DFT results

ilmenite-type NaMgCl3
functional: r2SCAN
elastic constant (C11): 55.8 GPa
elastic constant (C12): 23.8 GPa
elastic constant (C13): 19.8 GPa
elastic constant (C33): 46.8 GPa
elastic constant (C44): 14.5 GPa
elastic constant (C14): -0.5 GPa

Y12Ge5S28 (No. 1)
functional: r2SCAN
mean Bader charge (Y): 2.05 e
mean Bader charge (Ge): 1.43 e
mean Bader charge (S): -1.14 e